A neutral Ca vacancy defect (VCa) in CaCuP (space group P6₃/mmc, no. 194) (24-atom cell, from the pure elements) was studied in PBEsol, where its E_form equals 3.58 eV.
Within PBE, a neutral Mo vacancy defect (VMo) in MoCrAl (space group I4mm, no. 107) (27-atom cell, from the pure elements) (remark: doubtful) is found to have an E_form of 2.33 eV.